Zn2Mg2S3Se in Pmm2, orthorhombic by PET-OMat-S (machine-learned potential) → bulk modulus 58 GPa
Ti2MoWCo6Pt6 in I-42m, tetragonal by EAM (force field) → bulk modulus 216 GPa
GaAl3As2Sb2 in P3m1, trigonal by PET-OMAD-S (machine-learned potential) → bulk modulus 56 GPa
Ba2CdSb2 in Ibam by PET-OMat-S (machine-learned potential) → bulk modulus 30 GPa
Nb8Co in I4/mmm by DFT (PBEsol) → bulk modulus 192 GPa
Ti2Rh3Cu in P-3m1, trigonal by DFT (PBEsol) → bulk modulus 219 GPa
ZrSeS in Imma, orthorhombic by PET-OMAD-S (machine-learned potential) → bulk modulus 38 GPa
BaSrAg6In in P3m1, trigonal by r2SCAN meta-GGA → bulk modulus 53 GPa
MgNb2C in Cm, monoclinic by PET-OMAD-S (machine-learned potential) → bulk modulus 115 GPa
TaS2 in R-3m, rhombohedral by rVV10 → bulk modulus 47 GPa
ZrTi3Nb2Sb2 in I4mm, tetragonal by r2SCAN meta-GGA → bulk modulus 132 GPa
Co4In3Sn4Pb in Amm2, orthorhombic by SevenNet-l3i5 (machine-learned potential) → bulk modulus 87 GPa
LaVN2 in P3_121, trigonal by PET-OMat-S (machine-learned potential) → bulk modulus 128 GPa
BaSr2CaS4 in Cmmm, orthorhombic by GAM → bulk modulus 47 GPa
Cd5S3SeTe in Imm2, orthorhombic by MACE-MPA-0+D3(BJ) (machine-learned potential) → bulk modulus 50 GPa
Mg2Ni3In in P6_3/mmc, hexagonal by DFT (PBEsol) → bulk modulus 113 GPa
CaTa2Ru3 in P4/mmm, tetragonal by DFT (PBEsol) → bulk modulus 153 GPa
K5AuO2Te in P4/mmm, tetragonal by MACE-MPA-0 (machine-learned potential) → bulk modulus 23 GPa
BaFeRhP2 in I-4m2, tetragonal by r2SCAN meta-GGA → bulk modulus 98 GPa
MoWCo4Ni2 in Cmmm, orthorhombic by r2SCAN meta-GGA → bulk modulus 284 GPa
La3Bi7 in Cmmm, orthorhombic by DFT (PBEsol) → bulk modulus 56 GPa
Ag16SiGe in C2/m by PET-OMat-S (machine-learned potential) → bulk modulus 87 GPa
Sr2CuSi in R3m, rhombohedral by DFT (PBEsol) → bulk modulus 27 GPa
YNi2Zn in Pmma, orthorhombic by MACE-MPA-0 (machine-learned potential) → bulk modulus 92 GPa